When a neutral Ga vacancy (site 2 of 2) in InGa2Al2As5 [Cm] (30-atom cell, from the pure elements) is calculated with PBEsol+D3(BJ) (remark: doubtful: it includes the strain energy of another functional's geometry), the formation enthalpy is 3.3 eV.

When Sc2Sn2Te5 [Cm, No. 8] is calculated with PBE, the mass density is 5.530 g/cm3, the ⟨d_NN⟩ is 2.938 Å, the a-axis lattice constant is 13.53 Å, the unit cell dimension b is 6.157 Å, the length of lattice vector c is 9.617 Å and the conventional unit cell angle β is 133.6 degrees.

We ran SCAN on a neutral Si-on-Ge antisite (site 2 of 2) in GeSi4 [R3m, No. 160] (40-atom cell, Si-rich) (remark: doubtful: it includes the strain energy of another functional's geometry) and found that its formation enthalpy is 0.0 eV.

We ran PBEsol on a (11-20)-oriented GaIn2Sb3 surface [P3m1, No. 156] (4.5 Å film) and found that its calculated smallest direct gap is 1.288 eV.

When Mo3N4W [P-3m1, No. 164] is calculated with MACE-MPA-0 (machine-learned potential), the E_f is -0.4 eV/atom.

When a two-dimensional crystal of Li2O3Te [C2/c, No. 15] (2 layers) is calculated with HSE06@PBE, the electron affinity χ is 1.8 eV.

When Ga substituting for Si (next to 3 Si and 1 Sn) in SnSi3 [R3m] (under +3% of biaxial strain in the (0001) plane ({111} on the underlying cubic axes), 1 in 21) is calculated with MACE-MPA-0 (machine-learned potential), the substitutional energy is -0.1 eV.

We ran HSE06@PBE on FHfN [P-1, No. 2] and found that its calculated smallest direct gap is 4.286 eV.

When As2P2TlY3Zn [Cmm2, No. 35] is calculated with rev-vdW-DF2 (remark: doubtful: it includes the strain energy of another functional's geometry), the enthalpy of mixing ΔH_mix from the P-43m end members Y3TlZnP4 and Y3TlZnAs4 is -1.362 meV per atom.

We ran r2SCAN on a two-dimensional crystal of O6Sn5Zn [Pm, No. 6] (2 layers) (remark: doubtful) and found that its ionization potential (IP) is 4.4 eV.

When the (010) surface of CuSe2 [Pnnm] (9.2 Å film) is calculated with PBEsol, the γ_surf is 0.3 J/m^2.

When Zr at the Hf position (site 1 of 2) in C5Hf2Si3 [P3m1, No. 156] (1 in 8) is calculated with HSE06@PBE, the calculated largest eigenvalue gap in the neighborhood of the Fermi level is 1.997 eV and the calculated energy of the lowest unoccupied state relative to the highest occupied state is 1.997 eV.

We ran LAK on a two-dimensional crystal of CdI2-type HfSe2 (4 layers) and found that its ionization potential (IP) is 5.8 eV.

We ran PBEsol+D3(BJ) on Tl at the Cd position in CdS3Sn [R-3, No. 148] (1 in 6) (remark: doubtful: the moment doesn't fit the electron count, so bands are partly filled on this k-mesh) and found that its total spin magnetic moment of the cell is 0.869 Bohr magnetons and its maximum local spin moment is 0.182 Bohr magnetons.

We ran PBEsol on a neutral Zn-on-Be antisite (site 2 of 2) in Be3O4Zn [I-42m, No. 121] (under +0.5% of biaxial strain in the (001) plane, 32-atom cell) and found that its mean radial displacement of the defect's first coordination shell (positive outward) is 0.220 Å and its maximum host-atom displacement is 0.223 Å.

We ran PBE+D3(BJ) on a (010)-oriented In2MgSb surface [Cm, No. 8] (10.3 Å film) (remark: doubtful: it includes the strain energy of another functional's geometry) and found that its γ_surf is 0.6 J/m^2.